{"compound": "Bi2Sc3Se", "space_group": "C2/m", "system": "neutral Bi monovacancy (site 2 of 3), periodic cell with 36 atoms", "method": "PBEsol", "electronic DOS in a window of about ±0.4 eV centered on the Fermi energy [states/eV per atom]": 0.504}
{"compound": "Hg5Se2Te3", "space_group": "I-4m2", "system": "(100) surface, 9.0 Å film", "method": "PBEsol", "CBM depth below vacuum [eV]": 4.53}
{"compound": "CrO8SbSc2", "space_group": "Cmmm", "system": "Hf substituting for Sc, site fraction 1/8", "method": "HSE06", "remark": "doubtful", "computed largest energy gap near the Fermi level [eV]": 0.893}
{"compound": "PtS4Sn2Te4Ti", "space_group": "Cm", "method": "PET-MAD-S 1.6 (machine-learned potential)", "K0 [GPa]": 35}
{"compound": "Sn2Te3", "space_group": "Pnma", "system": "sheet, 2 layers", "method": "r²SCAN+rVV10", "cleavage energy [J/m2]": 0.43}
{"compound": "Mg6S5Te", "space_group": "C222", "method": "HSE06", "remark": "doubtful", "hole effective mass (harmonic mean over directions) [m_0]": 1.034}
{"compound": "Hf3S4Se2", "space_group": "P31m", "system": "2D sheet, 4L", "method": "LDA", "VBM depth below vacuum [eV]": 6.14}
{"compound": "AgGaZn2", "space_group": "R3m", "method": "optB86b-vdW", "computed energy gap [eV]": 0.00}